Calculated properties

At the HSE06 level, the (110) surface of Sc3AuGa2 [P4/mmm] (4.8 Å film) shows a calculated band gap of 0.00 eV.
According to r2SCAN, intermetallic Sc$_{3}$CoAg$_{2}$ [No. 65] has a density of states within about 0.4 eV of the Fermi level of 0.714 states/eV per atom.